Calculated properties

AuPdSn in F-43m | DFT (r2SCAN) | ρ_calc 11.17 g/cm³ | mean NN distance 2.731 angstrom | length of lattice vector a 6.308 angstrom | mean Pd-site bond distance (CN = 4) 2.731 angstrom